First-principles data

We ran r2SCAN+rVV10 on a self-standing CeO2(110) film of 8 cationic layers derived from the bulk Fm-3m fluorite structure (with 1 × (2 N in place of 3 O) per side per cell, in-plane cell area 42 Å²) (remark: not checked against measurements) and found that its mean cation Bader charge QB in cation layer 1 from the surface, averaged over the upper and lower faces is 2.17 e, its mean cation Bader charge QB in cation layer 2 from the surface, averaged over the upper and lower faces is 2.27 e, its mean cation Bader charge QB in cation layer 3 from the surface, averaged over the upper and lower faces is 2.34 e and its mean cation Bader charge QB in cation layer 4 from the surface, averaged over the upper and lower faces is 2.38 e.
We ran r2SCAN+rVV10 on a freestanding (011)-oriented Hf0.5Zr0.5O2 thin film 8 cation layers thick, cut from the ferroelectric orthorhombic Pca2_1 phase (polar direction c, Hf/Zr/Hf/Zr plane sequence, per 37 Å² cell the positive face gains 2 F⁻ and the negative face has as many O replaced with F) (remark: not checked against measurements; it may have no barrier to the lower form; only metastable) and found that its mean cation Bader charge QB in cation layer 1 from the positively polarised surface is 2.64 e, its mean cation Bader charge QB in cation layer 2 from the positively polarised surface is 2.68 e, its mean cation Bader charge QB in cation layer 3 from the positively polarised surface is 2.66 e, its mean cation Bader charge QB in cation layer 4 from the positively polarised surface is 2.67 e, its mean cation Bader charge QB in cation layer 5 from the positively polarised surface is 2.67 e and its mean cation Bader charge QB in cation layer 6 from the positively polarised surface is 2.66 e.